Q: What does GW (G0W0 from r²SCAN) give for Ga4Sb2O9 (#55) (start: r²SCAN)?
A: The calculated E_gap is 4.82 eV.

Q: What does r²SCAN+rVV10 give for MgV8O20 (#6)?
A: The calculated E_gap is 0.00 eV.

Q: What does hybrid DFT (HSE06) give for MnF (manganese monofluoride) (#166)?
A: The calculated E_gap is 1.77 eV.

Q: What does hybrid DFT (HSE06) give for 2H-barium nickelate (#194)?
A: The calculated E_gap is 3.25 eV.

Task: estimate the hybrid DFT (HSE06) result for MgBeAlNbN4 (#7).
Answer: calculated E_gap 4.23 eV

Task: estimate the DFT (r2SCAN) result for YGa4N5 (R3m).
Answer: calculated E_gap 1.96 eV

Task: estimate the r²SCAN+rVV10 result for MgRu2O6 (Pbcn).
Answer: calculated E_gap 0.50 eV

Q: What does DFT (r2SCAN) give for Sr2MoO5 (#62)?
A: The calculated E_gap is 2.58 eV.